Simulation summary

Calculations on carbon trapped by the tungsten vacancy in WSi₂ (I4/mmm) with RPBE on rescaled r2SCAN geometries (remark: not checked against measurements) yield a common logarithm of the vacancy content per matrix atom that puts half of the C in C–vacancy complexes at 100 °C of -21.9, a common logarithm of the vacancy content per matrix atom that puts half of the C in C–vacancy complexes at 400 °C of -12.1 and a common logarithm of the vacancy content per matrix atom that puts half of the C in C–vacancy complexes at 800 °C of -7.5. With PBEsol, we obtain for O diffusion along the Σ5 (310)[001] symmetric tilt grain boundary in bcc W (remark: the same calculation in r2SCAN missed its lab check) an interstitial O migration energy along [001] of 0.90 eV and an interstitial O migration energy along [1-30] of 1.45 eV. With r2SCAN on HSE06 geometries, we obtain for a vacancy of O next to a vacancy of Y in cubic Y2O3 (Ia-3) (charge 0, spin 1/2, on the Y site with 6 O at a mean 2.28 Å, about C1 symmetry, nucleus: O with 3 Y at 2.14 to 2.19 Å, 3.27 Å from the atom with the most spin) (remark: this charge is never the stable one) a ¹⁷O NQCC of -1.81 MHz and a Voronoi spin population of the atom of 0.033 electrons. Calculations on an O atom (bonded to 2 H, and to 2 Hf of the surface; donating an H bond to O) of intact adsorbed H2O on pristine (001) facet of m-HfO₂ (surface coverage 0.95 nm⁻²) with HSE06 ΔSCF on r2SCAN+rVV10 geometries (remark: its lab check passed, but had no case like this; the surface is metastable, as it has a lower form; at best metastable, as a reacted form is lower) yield an O 1s binding energy (referenced to the vacuum level of the adsorbate-free surface, calibrated to one measured line) of 539.94 eV and a binding energy offset of the oxygen 1s photoemission peak from the substrate's own peak of 3.90 eV. With r²SCAN, we obtain for an ordered substitutional alloy with Sn occupying 1/16 of the Ge sites in Ge (Fd-3m) (Ge₁₅Sn (F-43m), uncharged cell) (remark: good to about 1 Å³) a volume change per Sn atom relative to the pure host of 11.6 Å^3. Calculations on the band of the Al-O stretch of OH bonded to two Al (one mode per cell) at the reacting site after the step O-SiMe3* + AlMe3 → O-AlMe2* + SiMe4 (earlier: SiMe3(NMe2) binds at O-H and loses NMe2 as HNMe2) on hydroxylated α-Al₂O₃(0001) with a bridging OH density of 15.3 nm⁻² (supercell cross-section 1.4 nm²) with PBEsol (remark: such values missed their lab check in r2SCAN+rVV10; the product may have lower forms; less sure, as it couples to atoms that were held) yield a harmonic vibrational frequency of 661 cm^-1. With r2SCAN+rVV10//rev-vdW-DF2, we obtain for MoP(PF₃) on Mo/N-terminated β-Mo₂N(001) (remark: the same calculation in rev-vdW-DF2 missed its lab check) a formation energy relative to Mo(s), HF(g), PH₃(g) and H₂(g) of -4.21 eV. Calculations on the reaction O-GaEt2* + H2 → O-GaHEt* + C2H6 (co-reactant's ligand exchange; following O-H* + GaEt3 → O-GaEt2* + C2H6; the grafted Ga is bonded to one O and one OH of the surface) on α-cristobalite SiO₂(101) surface with 4.9 single silanol groups/nm² (slab area 1.63 nm² per cell) with RPBE//r2SCAN+rVV10 (remark: r2SCAN+rVV10 missed its lab check on barriers) yield an E(TS) − E(adsorbed reactants) of 1.61 eV, an energy of the activated complex with the isolated reactants taken as zero of 1.65 eV, a reverse activation energy relative to the adsorbed products of 2.22 eV and an overall Ea (max. rise from any state to a later state, incl. desorption) of 1.65 eV. With r2SCAN+rVV10, we obtain for Hf₀.₅Zr₀.₅O₂ in the antipolar Pbca structure, dual-substituted on the cation sublattice with 12.5% Y and 6.25% Mo (cell and ions relaxed to zero stress, single Hf₁₃Zr₁₃Y₄Mo₂O₆₄ SQS cell) (remark: not checked against measurements) a min(apc, bpc, cpc) of 5.046 Å, an intermediate pseudo-cubic cell parameter of 5.093 Å and a longest pseudocubic lattice parameter of 5.261 Å. With r2SCAN+rVV10//rev-vdW-DF2, we obtain for the reaction NiCl* → Ni* + Cl* on Ni/Si-terminated NiSi(010) (axes b < a < c) (remark: this method puts whole depositions too far uphill) an energy change of the surface reaction, each species adsorbed on its own of -0.20 eV. With r2SCAN+rVV10, we obtain for the reaction Hf-O + NH3 → Hf-NH2 + H-O of one molecule with one Hf-O bond in HfAl₂O₅ glass (for one 3.89 Å bond chosen for a low-energy transition state, attacked Hf bonded to 6 O, leaving O bonded to 1 Al and 2 Hf at 64°, 67° and 134° to that bond) (remark: this method missed its lab check on reaction energies; a learned potential made the glass; other bonds change too; the search is unsure in glasses with a metal; the attacked bond doesn't fully break; counted from a lower form of the glass) a ΔGr (T = 25 °C, pi = 1 bar for every gas) of 0.14 eV, a ΔGr (T = 400 °C, pi = 1 bar for every gas) of 0.80 eV and a ΔGr (T = 900 °C, pi = 1 bar for every gas) of 1.63 eV. With r²SCAN, we obtain for vacancy-mediated gallium diffusion in Mo₃Al (Pm-3n) (starting from Ga_Mo + V_Mo, lowest-energy pair with Ga moved to the Al site) (remark: not checked against measurements; the host rearranges differently round the pair and the lone vacancy) a binding energy of the solute–vacancy pair (positive values mean binding) of 1.13 eV. Calculations on an antiparallel bilayer of Bi2Se3 midway between AbCaB CbAcB and AbCaB AcBaC stacking (stacking notation starts at the bottom, capitals mark anions) with optB86b-vdW (remark: not checked against measurements; sensitive to the choice of valence shells) yield an energy relative to AbCaB CbAcB stacking of 29.01 meV per unit cell and a vertical distance between the nearest atomic planes of adjacent layers of 2.902 Å. With PBEsol, we obtain for Hf interface diffusion at the Cu(111) ∥ TaN(0001) CSL interface (WC-type TaN, Ta termination) (coincidence-site match of 4:3 surface cells, θ = 30°, TaN strain -0.6%, -0.6%) (remark: the same calculation in r2SCAN missed its lab check; an idealized interface) a relative energy of substitutional Hf, referenced to the most stable Hf state there of 0.00 eV, an energy of the Hf_Cu–v_Cu pair above the most favourable Hf configuration there of 0.11 eV and an energy of interstitial or interstitialcy Hf above the most favourable Hf configuration there of 0.64 eV. With PBE0-D3(BJ)/SMD//B3LYP-D4, we obtain for aqueous-phase HF₂⁻ attack cleaving the Hf–N linkage of the Hf(OH)₃-NHHf(OH)₃ cluster representing an oxidized hafnium nitride surface (3 additional explicit water molecules, 1 M etchant, pathway in which the metal first binds the incoming group) (remark: this method missed its lab check; includes the metal's uptake of water; the metal may hold too few waters; forms with a further bridge, which can be much lower, were left out) a relative free energy ΔG of IM1 at 25 °C (bond still intact, new ligand other than water at the metal centre, separated reactants taken as zero) of -169.9 kJ/mol, a Gibbs free energy of TS2 (Hf–F bond formation) relative to the separated reactants at 25 °C of -137.3 kJ/mol, a Gibbs energy of the 2nd intermediate with respect to the infinitely separated reactants at 25 °C (bond retained, new group other than water coordinated to the metal) of -210.0 kJ/mol and a Gibbs energy ΔG of the post-reactive complex relative to the reactants at infinite separation (25 °C) of -263.2 kJ/mol. With r2SCAN + T-matrix and Boltzmann transport, we obtain for As on O's site in monoclinic ZrO2 (P21/c) (threefold O site, charge +5, As relaxed off the site, like an interstitial beside a vacancy, no free-carrier scattering, 1e20 defects/cm³, averaged over directions) (remark: this method missed its lab check on dopants that give free carriers; the defect's scattering is probably a little low; the host's anharmonic force constants fit less well than usual) a κ_lat at 300 K with the defect modeled as a pure force-constant perturbation of 7.13 W/mK. Calculations on the etch step F2(g) → 2 F (together on its neighbour Si), with the surface's Si-Si and Si-Ge parted, and Si-Ge formed (the first reaction of F2 near the Si-Si back bond of (*Ge)(*GeH)(*Si)SiH) on Si₀.₅Ge₀.₅(100)-(2×1):H (one H per dimer atom) (near the site: one Si that starts bonded to Si at 2.36, Si at 2.36, Si at 2.39 and Ge at 2.41 Å, 1.22 nm² cell) with r2SCAN+rVV10 (remark: its k-points omit Γ, so the gap may be too wide; one random arrangement of the alloy) yield an energy of the highest occupied state of the initial slab, referenced to vacuum of -5.06 eV and an E_LUMO (slab, before reaction, vs. vacuum) of -3.38 eV. Calculations on the reaction PtF6* + Al* → PtF5* + AlF* on Pt(111) with r2SCAN+rVV10//rev-vdW-DF2 (remark: this method puts whole depositions too far uphill) yield an energy change of the surface reaction, each species adsorbed on its own of -3.24 eV. With r²SCAN, we obtain for an O atom (neighbours In at 2.07 Å (which has 5 O), In at 2.21 Å (6 O), In at 2.26 Å (6 O), In at 2.51 Å (5 O); 2.67 Å from the defect) at an O vacancy (charge 0; the missing O was bonded to 4 In; nearest metals In at 1.4 Å, In at 2.0 Å, In at 2.4 Å, In at 2.5 Å and Zn at 3.3 Å) in amorphous InZnO_x (In/Zn = 1/1) (remark: not checked against measurements; a learned potential made the glass; with the core hole its sign may differ) an initial-state chemical shift of the O 1s binding energy from its mean in the defect-free film of -0.08 eV and an O 1s BE shift (initial state only, same atom, defective minus pristine) of 0.35 eV. Calculations on one Kr atom in hydrogenated amorphous silicon (a-Si:H) containing 10% hydrogen (H₁₂Si₁₀₈ supercell) (at one cell's bottleneck, in a ring of 8 Si atoms, centred 1.65 Å from the nearest atom of the undisturbed glass, closest contact Kr to H 2.54 Å) with r2SCAN+rVV10 (remark: not checked against measurements; a learned potential made the glass; bonds of the glass change; a lower path may be missing) yield a permeation barrier (highest point on the lowest-barrier path through the glass, relative to the free gas) of 5.95 eV, a bottleneck energy of the easiest diffusion path through the glass, relative to the most stable site of 5.76 eV and a zero-point energy correction to the permeation barrier of 0.02 eV. With r²SCAN, we obtain for a free-standing (100) nanofilm (thickness 0.98 nm) of Nb₃Al (Pm-3n) (7 atomic layers thick, with two Al/Nb-terminated surfaces) (remark: magnetic here, unlike the bulk, perhaps spuriously) a relaxed d_1,2 (top layer = 1) of 1.110 Å, a relaxed d_2,3 (top layer = 1) of 1.364 Å and a relaxed d_3,4 (top layer = 1) of 1.299 Å. With transition-state theory on RPBE with r2SCAN+rVV10's prefactor, we obtain for an isolated Zr adatom at a close-packed step edge of Cu(100) (remark: the same calculation in r2SCAN+rVV10 missed its lab check on barriers; the adatom is metastable, as it's lower once it enters or rearranges the surface) a k_hop,down per path (T = 25 °C) of 1.7e-08 s⁻¹, a k_hop,down per path (T = 100 °C) of 0.00021 s⁻¹, a k_hop,down per path (T = 250 °C) of 9.8 s⁻¹ and a k_hop,down per path (T = 400 °C) of 3700 s⁻¹. With rev-vdW-DF2//r2SCAN+rVV10, we obtain for NH₂ on (111)-oriented diamond with a single hydrogen atom bonded to every surface carbon (coverage 1.14 per nm², reacted: NH3 (with H from the surface, unbound)) (remark: not checked against measurements; other products may be lower) a reactive chemisorption energy, gas-phase reference (negative = exothermic) of -0.70 eV. With r²SCAN, we obtain for Fe_Al at the Al core of the 30° Shockley partial dislocation in AlAs (F-43m) (Burgers vector 1/6⟨112⟩, line along ⟨110⟩, glide plane (111), core structure: glide set, with its core atoms paired along the line, one defect per 16.1 Å of line) (remark: not checked against measurements; includes the potential of a charged line, which depends on the cell) a Fermi level above the bulk VBM at which the defect at the core changes between charge states +1 and 0 of 0.99 eV.